First-principles data

compound & symmetry & system & theory & remark & result \\
\hline
Au1 Cu1 Ge1 Se3 & Cc & - & r2SCAN+rVV10 & - & density 6.84 g/cm³; energy above competing phases 88 meV/atom; cohesive energy 3.51 eV/atom \\
K1 N16 Sr7 Ti5 V3 & P4mm & double counting: fixed, bands: r2scan, kelvin: 600 & r2SCAN+DMFT at 600 K with a fixed double counting & - & magnetic ions' share of the states at the poorer edge of the gap by DMFT, taken as 0 if there is no gap or a wide band sets it 0.00 % \\
LiScO$_{2}$ (lithium scandium oxide) & Pnma & - & r²SCAN & - & bulk modulus 123 GPa \\
NiVTeS3 & P3m1 & - & r2SCAN+rVV10 & the magnetic order is undecided & largest atomic moment 1.25 μB; magnetisation 0.00 T; size of the spin polarisation at Fermi level 0.00 %; lead of parallel spins over the best other order -1 meV per magnetic atom \\
Co1 Ir3 U2 & P6$_{3}$/mmc & - & r²SCAN & - & formation energy -0.55 eV per atom \\
L12 Pt3Sn & Pm-3m & - & r²SCAN & - & bulk modulus 222 GPa \\
MgGeP2 & Pna21 & - & HSE & - & net magnetic moment 0.00 μB per atom \\
Ge1 S1 Se2 & Cc & - & r²SCAN & - & density 3.99 g/cm³; energy above competing phases 34 meV/atom; cohesive energy 3.20 eV/atom \\
BeB4C2N2 & Pnma & - & HSE & - & theoretical least direct gap 1.31 eV \\
La1 O6 Ti1 V1 & P$\bar{1}$ & - & r2SCAN+rVV10 & - & volume 13.9 Å³ per atom \\
Cu1 Mo1 N4 Zr2 & P1 & - & r²SCAN & - & formation energy -1.12 eV per atom \\
Ge1 Pa2 S1 & I4$_{1}$/amd & - & r²SCAN & - & shear modulus 61 GPa; Young's modulus 157 GPa \\